{"formula": "Eu2O2(SO4)", "sg": "C2/c", "xc": "r²SCAN", "elastic constant (C46) [GPa]": -2.9}
{"formula": "double perovskite Sr2YOsO6", "xc": "r²SCAN", "elastic constant (C46) [GPa]": 3.5}